Calculated properties

| Compound | Space group | Case | Functional | Remark | Result |
|---|---|---|---|---|---|
| tetragonal ordered AlSb₀.₅As₀.₅ | P4̄m2 | Zr-for-Al substitution, ordered phase of the alloy | r2SCAN+rVV10 | - | Bader charge of the Zr atom in charge state +1 1.69 e |
| β-ZrF₄(100) surface | - | top Zr atom (originally bonded to 6 F) carrying 2 tfac (the surface has 2 F fewer; tfac = trifluoroacetylacetonate), 1.54 nm² surface cell | r2SCAN+rVV10 | a state may be metastable; crowded by its periodic images | Bader charge on Zr 2.87 e; total ligand charge from Bader analysis -1.20 e; outward shift of the Zr atom 0.09 Å; shortest Zr–surface bond length 2.10 Å; residual coordination number of the Zr atom to the surface 5 |
| ferroelectric LiNbO₃ | - | Zr-for-Nb substitution | r2SCAN meta-GGA | this charge state isn't settled | Bader charge of the Zr atom in charge state +3 2.64 e |
| β-ZrF₄(100) + 1 ZrF₄ unit | - | added Zr atom (originally bonded to 6 F) carrying 1 CH3CN, 1.54 nm² surface cell | r2SCAN+rVV10 | - | Bader charge on Zr 2.84 e; total ligand charge from Bader analysis 0.11 e; outward shift of the Zr atom 0.39 Å; shortest Zr–surface bond length 2.07 Å; residual coordination number of the Zr atom to the surface 3 |